Q: What does r2SCAN+rVV10//rev-vdW-DF2 give for the reaction Ru(cymene)(chd)* → Ru(cyclo[C(CH(CH2)(CH3))CHCHC(CH3)CHCH])(chd)* + H* on Ru(10-15) precovered with 5.9 CO per nm² (1.69 nm² cell, chd: 1,3-cyclohexadiene, cymene: p-cymene) (remark: the same calculation in rev-vdW-DF2 missed its lab check on clean surfaces' barriers; an adsorbate's ring lies on the surface, and has nearly left its metal)?
A: The reaction barrier measured from the adsorbed reactant is 0.72 eV.

Task: estimate the optB88-vdW//rev-vdW-DF2 result for CHOH* dissociation to COH* + H* at the (100) surface of rhodium (remark: the same calculation in rev-vdW-DF2 missed its lab check).
Answer: reaction barrier measured from the adsorbed reactant 0.34 eV